Computed values

compound; symmetry; system; functional; remark; result
antifluorite Mg2Sn; Fm-3m, no. 225; (111) facet, 7.9 Å film; DFT (PBE); -; "mean nearest-neighbour distance 2.884 Å; film thickness (nucleus to nucleus) 5.282 Å; smallest interatomic separation 2.834 Å"
SrAs; P-62m, no. 189; (10-10) facet, 21.4 Å film; PET-OMat-S (machine-learned potential); -; surface formation energy 0.70 J/m²
Pb3Se2Te; I4/mmm; (110) surface, 9.3 Å film; PBE0@PBE; -; calculated band gap 1.66 eV
8H-SiC; -; N-for-C substitution (site 1 of 4), 12.5% N; DFT-LDA; doubtful; "total spin magnetic moment of the cell 0.134 Bohr magnetons; largest atomic spin magnetic moment 0.054 Bohr magnetons"
Pt2CuAl6; P-3m1, no. 164; neutral Al monovacancy (next to 6 Al and 4 Pt), 36-atom cell, from the pure elements; r2SCAN meta-GGA; doubtful; formation energy E_f 2.62 eV
ZrTiO4; C2/m, no. 12; (100) facet, 5.1 Å film; DFT (PBEsol); -; conduction band minimum below the vacuum level 3.53 eV
Ti2SiGe; C2/m, no. 12; (010) facet, 3.7 Å film; DFT (PBE); -; N(E) within ~0.2 eV of EF 1.580 states/eV per atom
Sc4AlN5; Immm, no. 71; -; DFT (PBEsol); without LO-TO splitting; maximum zone-center phonon frequency (no LO-TO splitting) 690 1/cm